| Compound | System | Method | Closest O(ads)–Ru(surf) contact [Å] | r(C–H) within the adsorbate [Å] | r(C–O) within the adsorbate [Å] | r(O–H) within the adsorbate [Å] |
|---|---|---|---|---|---|---|
| CH3OH(ads) on Ru(10-15) with an initial acetylacetonate coverage of 1.8 per nm² | 1.69 nm² cell, acac: acetylacetonate | rev-vdW-DF2 | 2.20 | 1.10 | 1.45 | 0.99 |